Calculated properties

crystal  space group  case  theory  one-dimensional root mean square displacement of thallium atoms at 298 K (PBEsol) [Å]
Tl₂MgSnTe₄  I-42m  element: Tl  PBEsol, harmonic  0.195